Calculated properties

WC gives a (110)-oriented surface of zinc blende tantalum carbide (6.8 Å film) (remark: doubtful: it includes the strain energy of another functional's geometry) a surface energy per unit area of 2.49 J m-2. Experimentally, TaC (phase not stated) has a mean surface energy of 1.29 J/m² (1373 K). DFT-LDA predicts that ordered Ga0.8Al0.2P (space group R3m) (remark: without LO-TO splitting) has an ω_max(Γ) of 456 1/cm.